Calculated properties

When the (010) surface of NaMn3O6 in C2/m (16.9 Å film) is calculated with SOGGA, the total magnetic moment per atom is 0.90 μ_B/atom.
We ran MACE-MPA-0 (machine-learned potential) on MnFeCo3Ni2Pd in P-1 and found that its arithmetic mean of the Voigt and Reuss shear moduli is 89.06 GPa, its Young's modulus (Voigt–Reuss–Hill average) is 229.3 GPa, its highest Γ-point phonon frequency of the simulation cell is 275.9 cm-1, its ΔE_mix vs. C2/m MnFeCo3Ni3 and C2/m MnFeCo3Pd3 is 27.09 meV atom⁻¹, its Poisson's ratio (Voigt–Reuss–Hill average) is 0.287 and its polycrystalline longitudinal elastic wave velocity v_l is 5.806 km/s.
We ran hybrid DFT (HSE06) on a N-on-S substitution (N_S) (next to 2 Hg and 4 Mg) in ordered Mg0.75Hg0.25S in Cmmm, orthorhombic (site fraction 1/16) and found that its calculated maximum bandgap in the neighbourhood of the Fermi energy is 1.914 eV and its calculated gap between the highest occupied and lowest unoccupied levels is 0.000 eV.
We ran hybrid DFT (HSE06) on a Ge-on-P substitution (Ge_P) in InNaP in C2/m, monoclinic (site fraction 1/12) and found that its calculated maximum bandgap in the neighbourhood of the Fermi energy is 0.645 eV and its calculated gap between the highest occupied and lowest unoccupied levels is 0.000 eV.
We ran DFT-PBEsol on Cu2Au5 in C2/c, monoclinic and found that its near-Fermi-level density of states (DOS, window half-width ≈ 0.4 eV) is 0.314 states/eV per atom.
We ran BEEF-vdW on Sn substituting for Ga (next to 8 Ga and 4 Hf) in Mg2HfGa5 in C2/m (1 in 20) and found that its near-Fermi-level density of states (DOS, window half-width ≈ 0.4 eV) is 0.392 states/eV per atom.
When ordered Ta0.5Nb0.5As0.125P0.875 in Cm, monoclinic is calculated with optB86b-vdW, the near-Fermi-level density of states (DOS, window half-width ≈ 0.4 eV) is 0.217 states/eV per atom.
When the (100) surface plane of GaAu4Hf in Cmmm, orthorhombic (9.8 Å slab) is calculated with DFT (r2SCAN), the near-Fermi-level density of states (DOS, window half-width ≈ 0.2 eV) is 0.415 states/eV per atom.
When a neutral interstitial N atom (N_i) in NbHf6C7 in R-3m, rhombohedral (pure-element reservoirs, 42-atom supercell) is calculated with DFT (r2SCAN) (remark: doubtful), the E_f is 3.05 eV.
When a substitutional Ag impurity (Ag_Bi) in rhombohedral Bi in R-3m, rhombohedral (site fraction 1/32) is calculated with HISS, the near-Fermi-level density of states (DOS, window half-width ≈ 0.4 eV) is 0.227 states/eV per atom.
We ran M06-SX on B8 AlP and found that its near-Fermi-level density of states (DOS, window half-width ≈ 0.4 eV) is 0.095 states/eV per atom.
We ran DFT (LDA) on a Ga-on-Co substitution (Ga_Co) in C15 Co2Ti in Fd-3m, cubic (x_Ga = 25%) (remark: doubtful: the average over energy may be far from the value at the Fermi level itself, and can even change the other way) and found that its near-Fermi-level density of states (DOS, window half-width ≈ 0.4 eV) is 1.303 states/eV per atom.